Simulation summary

The initial uptake of tricarbonyl(cycloheptatriene)molybdenum after the inhibitor butanal (100 Pa; a full layer wherever it stays) on bare Mo(110) vs. a-SiO2 (4.1 OH/nm²) (precursor at 10 Pa) was studied in transition-state theory on r2SCAN+rVV10 (no better than guessing on published processes) (remark: this method missed its lab check on sticking probabilities; first steps on ideal surfaces, not a film's selectivity; one patch of a glass that a learned potential made; the slab has a lower form; this approach missed its lab check on selectivity; uptake on Mo(110) may be too low; uptake on SiO2 may be too low), where its base-10 logarithm of the uptake rate on Mo(110) relative to SiO2 at 150 °C equals -42.8.